DFT results

| formula | space group | case | functional | remark | result |
|---|---|---|---|---|---|
| amorphous Ga-Zn oxide (Ga:Zn = 5:1) | - | O atom (bonded to 3 Ga; 2.46 Å from the defect) at an O vacancy (charge 0; the missing O was bonded to 1 Ga and 2 Zn; nearest metals Ga at 1.5 Å, Zn at 1.6 Å, Zn at 2.5 Å, Ga at 3.2 Å and Ga at 3.5 Å) | HSE06 on r2SCAN geometries | such values missed their lab check; a learned potential made the glass | ¹⁷O quadrupole coupling constant (C_Q) 5.98 MHz |
| zircon-type HfSiO4 | - | La_Hf–Y_Hf pair, charge 0, spin 1, about C1 symmetry, nucleus: O with 1 Si at 1.60 Å, 1 Y at 2.29 Å and 1 La at 2.38 Å, 5.39 Å from the atom with the most spin | DD-PBE0 on HSE06 geometries | the defect's images may have set the spin's place | ¹⁷O Fermi contact term -9.66 MHz; anisotropic ¹⁷O hyperfine coupling constant b (A∥ = a + 2b) -30.9 MHz; oxygen-17 quadrupole coupling constant (QCC) -6.68 MHz; Voronoi spin population of the atom 0.370 electrons |
| hexagonal GaN | - | Li_Ga–Si_Ga pair, charge 0, Cs symmetry, local vibrational mode: the 2nd highest of 11, mostly of atoms other than the defect's Si and Li | r2SCAN meta-GGA | may lie within the host's longitudinal optical band | change in harmonic wavenumber when the defect's silicon-28 atom is replaced by silicon-30 -1.9 1/cm |
| hexagonal La2O3 | P-3m1 | Hf_La–Y_La pair, lowest-energy structure taken separately for each charge | DD-r2SCAN | not checked against measurements | trap level E_t − E_v (0/-) 5.46 eV; pressure coefficient of ε(0/-1) − E_V 20 meV/GPa; pressure derivative of the (0/-1) level depth below the conduction-band minimum -17 meV/GPa |
| Ge(111), with one Cl on each top Ge atom, after adsorbing 6.4 Cl per nm² | - | reaction HCl(g) → Cl(surface) + 1/2 H2(g), 1.25 nm² cell | rev-vdW-DF2//r2SCAN+rVV10 | r2SCAN+rVV10 missed its lab check on metals; a rebuilt layer, which a real surface needn't reach | mean energy change of the reaction on going from zero to this coverage -0.18 eV |
| fluorinated m-HfO2(-111) with 18.3 F/nm² | - | ligand transfer F* + SiHCl(CH3)2 → H* + SiFCl(CH3)2, which hands H to a top Hf atom (originally bonded to 5 F and 3 O), simulation cell with a 1.31 nm² cross-section parallel to the surface | rev-vdW-DF2//r2SCAN+rVV10 | not checked against measurements; the starting site has a lower form; the surface is metastable, as it has a lower form | binding energy of the reactant on the surface before reaction (negative if bound) -0.49 eV; energy of the adsorbed products relative to the separated reactants, before desorption 0.37 eV; reaction energy from the separated reactants to the separated products, in the surface's lowest form found 0.29 eV |
| amorphous oxide with a metal composition of In:Ga:Zn = 3:1:1 | - | In atom (bonded to 6 O; 2.70 Å from the defect) at an O vacancy with one H 2.2 Å away (charge -1; as H on metal; the missing O was bonded to 4 In; the metals nearest to the vacant site are In at 1.8 Å, In at 2.0 Å, In at 2.4 Å, In at 2.6 Å and In at 3.7 Å) | LAK on r2SCAN geometries | such values missed their lab check, which had only other elements; a learned potential made the glass; it may ionize in a larger cell; metals trap two of the electrons, and in HSE06 such forms are almost never as stable as charge +1 | quadrupole coupling constant C_Q of ¹¹⁵In 187 MHz |
| pristine surface of amorphous Al2O3 | - | C atom (bonded to 2 C and N) of intact adsorbed aniline, coverage 0.90 × 10¹⁴ cm⁻² | r2SCAN+rVV10 | one small patch, and a learned potential made the glass | carbon–carbon bond length 1.39 Å; carbon–nitrogen bond length 1.45 Å; height above the topmost non-hydrogen atom of the adsorbate-free surface 1.8 Å |